Calculated properties

Q: What does r2SCAN ΔSCF on r2SCAN+rVV10 geometries give for a surface Zr atom (bonded to 6 O, and to O of the adsorbate; 0.8 Å below the adsorbate-free surface's top heavy atom; one of 2 alike) beside reacted H2O2 (split into HO2 (on Zr) and H (on O)) on clean monoclinic ZrO2(-111) slab (surface coverage 0.75 nm⁻²) (remark: its lab check passed, but had no case like this; its calibration, in a metal, may not carry over; other products may be lower; less sure for a transition metal in a compound)?
A: The core-level Zr 3d5/2 binding energy (from the vacuum level of the adsorbate-free surface, calibrated to one measured line) is 186.67 eV.